First-principles data

HfNb5Pd4Al6 [Amm2] by r2SCAN => average distance from Nb to its 12 nearest neighbors 2.871 Å
Zr3Ti2NbNi9 [Cm] by r2SCAN => average distance from Nb to its 12 nearest neighbors 2.719 Å, average distance from Zr to its 12 nearest neighbors 2.744 Å